{"formula": "α-cristobalite SiO2(101), 4.9 nm⁻² F, + 3.7 nm⁻² HF", "case": "recoil ejection of SiF2(OH) from the surface, kick along the outward normal to the group SiF2(OH) as a whole, which has 1 Si-O bond to the surface and whose Si lies 1.03 Å below the highest atom, 1.63 nm² cell at 0 K", "xc": "r2SCAN molecular dynamics", "remark": "not checked against measurements", "estimated residual outward kinetic energy of SiF2(OH) after escape, for a recoil energy of 13.49 eV [eV]": 0.69, "estimated residual outward kinetic energy of SiF2(OH) after escape, for a recoil energy of 15.12 eV [eV]": 3.19}